Task: estimate the r2SCAN (VASP) result for Ta on Al's site at the coherent twin boundary on (111) in Al3Sc (Pm-3m) (a mirror twin).
Answer: relaxation volume (far from the fault) 6.4 Å³

Q: What does HSE06 give for an iron dopant on a silicon site (Fe$_\text{Si}$) in zinc-blende Si$_{0.5}$Ge$_{0.5}$ (an ordered alloy, in its lowest form at each charge) (remark: the spin is unsure; not checked against measurements)?
A: The relaxation volume (charge 0) is 3.4 Å³, the slope of the formation energy with tensile biaxial strain in the (001) plane (charge 0) is -24 meV/%, the slope of the formation energy with tensile strain under uniaxial stress along [110] (charge 0, minimum over orientations) is -38 meV/% and the slope of the formation energy with tensile strain under uniaxial stress along [110] (charge 0, maximum over orientations) is 15 meV/%.

Task: estimate the DD-r2SCAN result for a complex of platinum at a substitutional site and carbon at a substitutional site (Pt$_\text{Si}$–C$_\text{Si}$) in diamond cubic Si (in its lowest form at each charge).
Answer: relaxation volume (charge -1, Fermi level at the valence band top) -27.4 Å³, relaxation volume (charge -1, Fermi level at the conduction band bottom) -24.7 Å³, slope of the formation energy with tensile biaxial strain in the (001) plane (charge -1, Fermi level at the valence band top, minimum over orientations) 187 meV/%, slope of the formation energy with tensile biaxial strain in the (001) plane (charge -1, Fermi level at the valence band top, maximum over orientations) 268 meV/%, slope of the formation energy with tensile strain under uniaxial stress along [110] (charge -1, Fermi level at the valence band top, minimum over orientations) 47 meV/% and slope of the formation energy with tensile strain under uniaxial stress along [110] (charge -1, Fermi level at the valence band top, maximum over orientations) 198 meV/%

Task: estimate the r²SCAN result for a complex of a tungsten dopant on a hafnium site and a lanthanum dopant on a hafnium site (W$_\text{Hf}$–La$_\text{Hf}$) in monoclinic HfO$_2$ (in its lowest form at each charge) (remark: not checked against measurements).
Answer: relaxation volume (charge +1, Fermi level at the valence band top) 8.4 Å³, relaxation volume (charge +1, Fermi level at the conduction band bottom) 9.3 Å³, slope of the formation energy with tensile biaxial strain in the (001) plane (charge +1, Fermi level at the valence band top) -150 meV/% and slope of the formation energy with tensile strain under uniaxial stress along [100] (charge +1, Fermi level at the valence band top) -28 meV/%

Task: estimate the r²SCAN result for a complex of a tantalum dopant on a hafnium site and an aluminum dopant on a zirconium site (Ta$_\text{Hf}$–Al$_\text{Zr}$) in ordered Hf$_{0.5}$Zr$_{0.5}$O$_2$ (No. 7) (an ordered alloy, in its lowest form at each charge) (remark: not checked against measurements).
Answer: relaxation volume (charge 0) -6.3 Å³, slope of the formation energy with tensile biaxial strain in the (001) plane (charge 0) 111 meV/% and slope of the formation energy with tensile strain under uniaxial stress along [100] (charge 0) -15 meV/%

Q: What does HSE06 give for a complex of a vacant oxygen site and a fluorine dopant on an oxygen site (Va$_\text{O}$–F$_\text{O}$) in C-type Sc$_2$O$_3$ (in the lowest form on its migration path) (remark: a rival form or path lies close; not checked against measurements)?
A: The relaxation volume (charge +1, Fermi level at the valence band top) is 0.8 Å³ and the relaxation volume (charge +1, Fermi level at the conduction band bottom) is 2.1 Å³.

Task: estimate the GGA-PBEsol result for silver at an interstitial site (Ag$_\text{i}$) in cubic Y$_2$O$_3$ (No. 206) (in the lowest form on its migration path) (remark: a rival form or path lies close; not checked against measurements).
Answer: relaxation volume (charge +1, Fermi level at the valence band top) 11.9 Å³ and relaxation volume (charge +1, Fermi level at the conduction band bottom) 16.0 Å³

Q: What does r²SCAN give for Zn on In's site next to Zn on In's site in bixbyite In2O3 (Ia-3) (in its lowest form at each charge) (remark: not checked against measurements)?
A: The relaxation volume (charge 0) is -7.0 Å³, the slope of the formation energy with tensile biaxial strain in the (001) plane (charge 0, minimum over orientations) is 29 meV/%, the slope of the formation energy with tensile biaxial strain in the (001) plane (charge 0, maximum over orientations) is 164 meV/%, the slope of the formation energy with tensile strain under uniaxial stress along [110] (charge 0, minimum over orientations) is -8 meV/% and the slope of the formation energy with tensile strain under uniaxial stress along [110] (charge 0, maximum over orientations) is 90 meV/%.

Task: estimate the DD-r2SCAN result for a complex of an oxygen dopant on an arsenic site and a beryllium dopant on a gallium site (O$_\text{As}$–Be$_\text{Ga}$) in zinc-blende GaAs (No. 216) (in its lowest form at each charge).
Answer: relaxation volume (charge 0) -24.8 Å³, slope of the formation energy with tensile biaxial strain in the (001) plane (charge 0) 133 meV/%, slope of the formation energy with tensile strain under uniaxial stress along [110] (charge 0, minimum over orientations) 21 meV/% and slope of the formation energy with tensile strain under uniaxial stress along [110] (charge 0, maximum over orientations) 110 meV/%

Q: What does HSE06 give for a complex of hydrogen at an interstitial site and a manganese dopant on a gallium site (H$_\text{i}$–Mn$_\text{Ga}$) in wurtzite GaN (in its lowest form at each charge) (remark: the pair may not be bound; not checked against measurements)?
A: The relaxation volume (charge +2, Fermi level at the valence band top) is 7.6 Å³, the relaxation volume (charge +2, Fermi level at the conduction band bottom) is 19.8 Å³, the slope of the formation energy with tensile biaxial strain in the (001) plane (charge +2, Fermi level at the valence band top) is -116 meV/% and the slope of the formation energy with tensile strain under uniaxial stress along [100] (charge +2, Fermi level at the valence band top) is -39 meV/%.

Q: What does r²SCAN give for chlorine at an interstitial site (Cl$_\text{i}$) in sinoite (Si$_2$N$_2$O) (in the lowest form on its migration path) (remark: not checked against measurements)?
A: The relaxation volume (charge +1, Fermi level at the valence band top) is 6.4 Å³ and the relaxation volume (charge +1, Fermi level at the conduction band bottom) is 17.1 Å³.

Q: What does HSE06 give for a complex of a vacant oxygen site and an yttrium dopant on a germanium site (Va$_\text{O}$–Y$_\text{Ge}$) in α-quartz GeO$_2$ (No. 152) (in its lowest form at each charge) (remark: not checked against measurements)?
A: The relaxation volume (charge +1, Fermi level at the valence band top) is 4.1 Å³, the relaxation volume (charge +1, Fermi level at the conduction band bottom) is 13.1 Å³, the slope of the formation energy with tensile biaxial strain in the (001) plane (charge +1, Fermi level at the valence band top) is -13 meV/%, the slope of the formation energy with tensile strain under uniaxial stress along [100] (charge +1, Fermi level at the valence band top, minimum over orientations) is -10 meV/% and the slope of the formation energy with tensile strain under uniaxial stress along [100] (charge +1, Fermi level at the valence band top, maximum over orientations) is 1 meV/%.